Computed values

K1 Np1 Rb2 Se4 [P2/m] / r2SCAN+rVV10 / number of 4p electrons per rubidium atom in filled states: 6.0 / Rb 4p-band center vs. VBM (occupied states): -10.74 eV / number of 3p electrons per potassium atom in filled states: 6.0 / K 3p-band center vs. VBM (occupied states): -12.88 eV / number of 6d electrons per neptunium atom in filled states: 2.5 / number of 5f electrons per neptunium atom in filled states: 3.9
LaPd4CuGa2 [R-3m] / DFT-r2SCAN / number of 5d electrons per lanthanum atom in filled states: 2.0 / DOS-weighted average of E − EF over occupied La 5d states: -2.11 eV / number of 4f electrons per lanthanum atom in filled states: 0.2 / DOS-weighted average of E − EF over occupied La 4f states: -1.91 eV / number of 4d electrons per palladium atom in filled states: 9.3 / DOS-weighted average of E − EF over occupied Pd 4d states: -3.42 eV